Crystal & Case & Functional & Remark & Shortest Sn_ads–O_surf bond distance [angstrom] & Minimum H-bond length, surface O-H···Br (H···acceptor distance) [angstrom] & Largest-magnitude change in Br-Sn bond length on adsorption (signed) [angstrom] \\
\hline
SnBr$_{4}$ on hydroxylated α-Al$_{2}$O$_{3}$(0001) with 15.3 bridging OH per nm² & non-dissociative adsorption, θ = 0.73 nm⁻² & r²SCAN+rVV10 & a bond of the surface opens & 2.08 & 2.32 & 0.147 \\